Calculated properties

When the titanium–nitrogen complex (Ti_{Hf}–N_{O}) in o-HfO2 [#29] (charge 0, spin 1/2, on the O site with 3 Hf at a mean 2.10 Å, about C1 symmetry, nucleus: Hf with 6 O at 2.02 to 2.26 Å and 1 N at 2.26 Å, 2.26 Å from the atom with the most spin) is calculated with PBEsol on HSE06 geometries (remark: hardly checked against measurements for such a metal; this charge is never the stable one; the electron may be partly the host's own; the isotropic part lacks core polarization), the isotropic component of the ¹⁷⁷Hf hyperfine tensor is -12.4 MHz and the ¹⁷⁷Hf dipolar HFC A_dip (A∥ = A_iso + 2A_dip) is -0.38 MHz.

When the nitrogen–fluorine complex (N_{O}–F_{O}) in zircon-type HfSiO4 (charge -1, spin 1/2, about Cs symmetry, nucleus: Hf with 1 N at 2.08 Å, 6 O at 2.11 to 2.32 Å and 1 F at 2.29 Å, 3.37 Å from the atom with the most spin) is calculated with PBEsol on HSE06 geometries (remark: this charge is never the stable one; the isotropic part lacks core polarization), the isotropic component of the ¹⁷⁷Hf hyperfine tensor is 31.2 MHz and the ¹⁷⁷Hf dipolar HFC A_dip (A∥ = A_iso + 2A_dip) is 1.77 MHz.

When Sr on Hf's site next to W on Hf's site in HfZrO4 [Pc] (polar orthorhombic phase, Hf and Zr in alternate (001) planes, charge -2, spin 1, about C1 symmetry, nucleus: Hf with 7 O at 2.04 to 2.25 Å, 3.49 Å from the atom with the most spin) is calculated with PBEsol on HSE06 geometries (remark: hardly checked against measurements for such a metal; the isotropic part lacks core polarization), the isotropic component of the ¹⁷⁷Hf hyperfine tensor is 7.33 MHz and the ¹⁷⁷Hf dipolar HFC A_dip (A∥ = A_iso + 2A_dip) is 0.41 MHz.